Simulation summary

| Formula | System | Theory | Remark | Change in work function after coating, taken as the vacuum-level step with band bending neglected [eV] |
|---|---|---|---|---|
| 4H-SiC(0001):OH, with a 1:1 ratio of OH to top-layer Si atoms | ordered monolayer of the silanetriol C12H25F3O3Si (O-H* + R-Si(OH)3 → O-Si(OH)2R* + H2O, R = 12,12,12-trifluorododecyl), surface density 3.49 molecules per nm², 2 in each cell | r2SCAN+rVV10 on rev-vdW-DF2 geometries | this kind of calculation missed its lab check; on the hexagonally stacked one of this polytype's two terraces; such changes were mostly too negative; the silanes aren't cross-linked; the uncoated slab has two close forms, which differ in work function | 2.16 |
| bare rutile SnO2(110) | ordered monolayer of the thiol C6H6S (R-SH → RS* + H*, R = phenyl, H* on a surface anion), 3.11 molecules per nm², 2 per cell | BEEF-vdW on rev-vdW-DF2 geometries | this kind of calculation missed its lab check; sensitive to the slab's thickness; such changes were mostly too negative | -1.24 |